crystal, symmetry, system, method, remark, result, lab value
hexagonal VPt₃(0001), P6₃/mmc, 4.5 Å thick film, DFT (r2SCAN), -, net magnetic moment 0.34 μB/atom, -
triclinic SrAg₂SiTe₃Se, P1, -, hybrid DFT (HSE06), -, computed band gap 0.70 eV, -
monoclinic SrCa₃Zn(010), Cm, 6.2 Å thick film, HSE12s, -, computed band gap 0.00 eV, -
orthorhombic Sc₃Te₄, Pbam, "neutral native tellurium interstitial, cell size N_atoms = 28", r2SCAN+SOC, -, density of states within about 0.4 eV of the Fermi level 0.260 states/eV per atom, -
tetragonal Ag₂CuSnSe₄(100), I4̄2m, 8.5 Å thick film, DFT (r2SCAN), -, work function 5.17 eV, -
ScAgF4, P21/c, "(010) surface, 7.8 Å film", hybrid DFT (HSE06), -, computed smallest direct gap 4.434 eV, -
orthorhombic Sr₂HgAsSb(100), Cmc2₁, 9.2 Å thick film, DFT (r2SCAN), -, ionization energy 4.33 eV, -
trigonal Cs₂Sb₂Al₂O₇(101̄0), P3̄m1, 9.9 Å thick film, DFT (r2SCAN), -, surface energy 1.11 J/m2, -
trigonal Sc₂C (discandium carbide), P3̄m1, "(112̄0) slab, 11.5 Å thick film", HSEsol, -, work function 3.04 eV, -
monoclinic Hf₅SSe₈Te, Cm, "2D slab, 2 ML", vdW-DF2, -, ionization energy 5.73 eV, -
MnSn2, I4/mcm, -, HSE03, -, largest spin moment on one atom 3.722 μB, ordered moment = 2.33 μB (for Mn)
tetragonal Ti₆C₂O(001), P4₂/mnm, 18.3 Å thick film, HSEsol, -, density of states within about 0.2 eV of the Fermi level 0.433 states/eV per atom, -
SrAuAs, I41md, -, HLE17, -, density of states within about 0.2 eV of the Fermi level 0.059 states/eV per atom, -
monoclinic KHfO₃, C2/c, -, hybrid DFT (HSE06), doubtful: it includes the strain energy of another functional's geometry, formation energy -2.66 eV/atom, -
Li3CuCl4, R3m, "O substituting for Cl (site 4 of 4), 1 in 16", SevenNet-l3i5 (machine-learned potential), -, substitution energy 0.62 eV, -
Nb2FePd, P4/mmm, "(110) surface, 6.0 Å film", MACE-MPA-0 (machine-learned potential), -, surface energy 1.97 J/m2, -
monoclinic Ba₃WO₆ (tribarium tungstate), C2/m, "(010) slab, 12.1 Å thick film", HSE12, -, computed band gap 4.21 eV, -
tetragonal RbMgSb, P4/nmm, -, hybrid DFT (HSE06), -, volume 34.2 Å³/atom, -
rhombohedral Ag₂Cu₂Al₃, R3m, "cobalt substitutional on copper (next to 6 Al and 6 Cu), 1 out of 8", DFT (r2SCAN), -, lattice constant a 2.824 Å; lattice constant c 44.97 Å; mean distance from the doped site to its 12 nearest neighbours 2.666 Å; change in volume per atom -0.923 %, -
orthorhombic MnB (manganese monoboride), Cmcm, "(100) slab, 8.7 Å thick film", SOGGA, -, work function 4.26 eV, -
Al2BAs3, -, "(010) film, about 11 Å thick (on the ordered crystal's own axes), with P for the outermost As", DFT (PBEsol), -, computed smallest direct gap 0.747 eV, -
rhombohedral Cr₃Fe, R3̄m, -, DFT (r2SCAN), -, elastic constant C12 148.6 GPa; elastic constant C13 154.2 GPa; elastic constant C33 421.3 GPa; elastic constant C44 112.7 GPa; largest spin moment on one atom 2.466 μB; Poisson's ratio (Hill average) 0.284, -
B20 RuGe, P213, "Ti substituting for Ru, 1 in 16", DFT-LDA, doubtful: it includes the strain energy of another functional's geometry, substitution energy -0.88 eV, -
orthorhombic Co₂Ni₂GeSi₃(110), Fmm2, 8.8 Å thick film, hybrid DFT (HSE06), doubtful, spin polarisation near the Fermi level 15.04 %, -
orthorhombic CoPd₂(001), Immm, 4.0 Å thick film, PBEsol+SOC, -, "density of states within about 0.2 eV of the Fermi level 1.627 states/eV per atom; largest spin moment on one atom 2.056 μB; largest orbital moment on one atom, in size 0.110 μB", -
tetragonal CaBi₂F₈(100), I4/mmm, 8.4 Å thick film, DFT (r2SCAN), -, surface energy 0.37 J/m2, -
hexagonal MoN (molybdenum mononitride), P6₃/mmc, "gadolinium substitutional on molybdenum (site 1 of 2), 1 out of 16", DFT (PBEsol), -, lattice constant a 2.854 Å; lattice constant c 11.38 Å; mean distance from the doped site to its 6 nearest neighbours 2.312 Å; change in volume per atom 2.272 %, -
La2Co4Ge3P, P4mm, "Y substituting for La (next to 8 Co, 6 Ge, 4 La and 4 P), 1 in 6", PBEsol+DMFT, -, largest lasting moment of a d shell in the paramagnet 0.403 μB; largest instantaneous moment of a d shell 1.435 μB, -
zinc-blende InP, F-43m, "Sb substituting for In, 1 in 16", hybrid DFT (HSE06), doubtful: it includes the strain energy of another functional's geometry, substitution energy 2.47 eV, -
orthorhombic Pd₁₄ZnAs, Amm2, "neutral zinc-on-palladium antisite (site 1 of 7), 32-atom supercell, referenced to the pure elements", OFR2, doubtful: it includes the strain energy of another functional's geometry, formation energy -1.34 eV, -
monoclinic Pb₂Sn₂Te₃Se, Cm, -, r2SCAN+rVV10, -, density 7.258 g/cm³; mean distance to the nearest neighbour 2.896 Å; lattice constant a 13.09 Å; lattice constant b 9.086 Å; lattice constant c 9.071 Å; β of the conventional cell 109.2 °, -
TiNbMo4Ru2, R-3m, "(11-20) surface, 8.8 Å film", DFT (PBEsol), -, density of states within about 0.2 eV of the Fermi level 0.960 states/eV per atom, -